First-principles data

amorphous oxide with a metal composition of In:Ga:Zn = 5:1:3, Zn atom (bonded to 4 O at 1.97 to 2.01 Å), defect-free, melt-quenched sample 2 by r2SCAN (remark: such values missed their lab check; a learned potential made the glass) -> electric quadrupole interaction constant C_Q(⁶⁷Zn) 20.0 MHz, η_Q 0.12
hydroxyl-covered monoclinic HfO2(-111) with OH densities of 2.3 nm⁻² (terminal) and 2.3 nm⁻² (bridging), C atom (bonded to N and 2 C; C-N 1.36 Å, C-C 1.40 to 1.41 Å) of intact adsorbed benzotriazole, coverage 0.76 × 10¹⁴ cm⁻² by r2SCAN+rVV10 -> height above the topmost non-hydrogen atom of the adsorbate-free surface 2.7 Å
amorphous SiO2 with 4.1 OH per nm², Al atom (in C4H10Al; bonded to 2 C, and to O of the surface) of reacted AlEt3 (split into C4H10Al (on O) and C2H5 (on Si)), coverage 0.69 per nm² by HSE06 ΔSCF on r2SCAN+rVV10 geometries (remark: not checked against measurements; one small patch, and a learned potential made the glass; the surface is metastable, as it has a lower form; other products may be lower) -> shift in Al 2p3/2 binding energy from that of Al bonded to 3 C in triethylaluminium vapour 0.42 eV
the reaction SiCl2CH3* → CH3* + SiCl2* on Ir(111) by optB88-vdW//rev-vdW-DF2 (remark: not checked against measurements) -> ΔE of reaction with adsorbates at infinite separation -0.10 eV